DFT results

- HfO2 (space group Pca21), O self-interstitial next to a Zr-for-Hf substitution: PBE0 (remark: the host may rearrange around Zr_Hf–O_i(+2); the host may rearrange around O_i(+2)) Eb for Zr_Hf× + O_i•• ⇌ (Zr_Hf-O_i)•• (positive = bound) -0.06 eV